| formula | symmetry | system | functional | remark | result |
|---|---|---|---|---|---|
| Al₄CuRh₃ | P4/mmm | - | r²SCAN+SOC | - | electronic DOS in a window of about ±0.2 eV centered on the Fermi energy 0.213 states/eV per atom |
| ordered Na₀.₅Li₀.₅InTe₂ | I4̄ | - | PET-OMat-S (machine-learned potential) | - | volume 37.1 Å^3/atom |
| ordered Cd₀.₂₅Hg₀.₂₅Zn₀.₅S | P3m1 | - | hybrid DFT (HSE06) | - | calculated bandgap 1.75 eV |
| ZnAu₂Sb | R3m | - | HISS+SOC | - | electronic DOS in a window of about ±0.2 eV centered on the Fermi energy 0.287 states/eV per atom; ⟨v_F⟩ 10.54 10⁵ m/s |
| Sn₃Pb₇ | C2/m | - | DFT (r2SCAN) | - | bulk modulus K 46 GPa |
| BaMgZn | P4/nmm | on the lattice of BaMgAu | DFT-PBEsol | - | ρ(300 K) 34.2 uOhm cm |
| Na₂CsSbSe₄ | I4̄2m | - | DFT (r2SCAN) | - | conduction-band effective mass 0.81 m0 |
| CdZnMg₄S₆ | C2/m | pressurized to 5 GPa | DFT (r2SCAN) | - | minimum optical phonon frequency ω_min at the Γ point (imaginary modes negative) 80.52 cm-1; mean high-frequency relative permittivity 5.759; mean long-wavelength refractive index 2.400 |
| NiCu₅Pt₂ | I4/mmm | - | DFT-PBEsol | doubtful: the average over energy may be far from the value at the Fermi level itself, and can even change the other way | electronic DOS in a window of about ±0.2 eV centered on the Fermi energy 0.785 states/eV per atom |
| Li2PbGeTe2SSe | Cm | - | optPBE-vdW | - | volume 27.3 Å^3/atom |
| NbV3Se10 | P1 | - | PET-OMat-S (machine-learned potential) | - | bulk modulus K 54 GPa |
| ordered Cs₀.₅K₁.₅AgAs | Pm | - | DFT-PBEsol | - | E_f -0.36 eV per atom |
| InNbO4 | I41md | - | DFT (r2SCAN) | - | calculated bandgap 2.71 eV |
| VMo2 | I4/mmm | - | r²SCAN+SOC | - | electronic DOS in a window of about ±0.2 eV centered on the Fermi energy 0.482 states/eV per atom; ⟨v_F⟩ 7.057 10⁵ m/s |
| HfTaSi₂P₂ | P4mm | using the TaNbSi₂P₂ cell parameters | DFT (r2SCAN) | - | ρλ figure of merit for c-axis transport 53.93 10⁻¹⁶ Ω m² |
| Nb₂TiSi₂ | P4/mbm | - | DFT (r2SCAN) | - | ρ(300 K) 27.9 uOhm cm |